## the gas-phase dissociative electron attachment e⁻ + TiClI → TiCl⁻ + I
PBE0-D3(BJ)//ωB97X-D3(BJ) results
remark: not checked against measurements
thermodynamic threshold energy at 0 K: 2.59 eV

## the gas-phase ion-pair formation e⁻ + SiFCl3 → SiFCl2⁺ + Cl⁻ + e⁻
B2GP-PLYP-D3(BJ)//ωB97X-D3(BJ) results
remark: not checked against measurements
thermodynamic threshold energy at 0 K: 9.35 eV

## dissociation of an isolated CuBr2 molecule into CuBr and Br⁻ upon capture of a free electron
r2SCAN-D4//ωB97X-D3(BJ) results
remark: not checked against measurements; the double hybrid and the other functionals disagree
thermodynamic threshold energy at 0 K: -0.53 eV

## dissociative ionization of gas-phase VS2 by electron impact to give VS⁺ + S + 2e⁻
PBE0-D3(BJ)//ωB97X-D3(BJ) results
remark: not checked against measurements
thermodynamic threshold energy at 0 K: 11.52 eV

## the gas-phase dissociative electron attachment e⁻ + SiBr(NMe2)2 → SiBr(NMe2) + NMe2⁻
ωB97M-V//ωB97X-D3(BJ) results
remark: not checked against measurements
thermodynamic threshold energy at 0 K: 1.36 eV

## the gas-phase dissociative ionization e⁻ + PCl2Br → PCl2 + Br⁺ + 2 e⁻
r2SCAN-D4//ωB97X-D3(BJ) results
remark: not checked against measurements
thermodynamic threshold energy at 0 K: 14.43 eV

## gas-phase electron-impact dissociative ionization Ti(NH3) + e⁻ → Ti⁺ + NH3 + 2e⁻
CCSD(T)//ωB97X-D3(BJ) results
remark: not checked against measurements
thermodynamic threshold energy at 0 K: 7.71 eV

## the gas-phase dissociative electron attachment e⁻ + MgBr2 → MgBr + Br⁻
PBE0-D3(BJ)//ωB97X-D3(BJ) results
remark: not checked against measurements
thermodynamic threshold energy at 0 K: 0.74 eV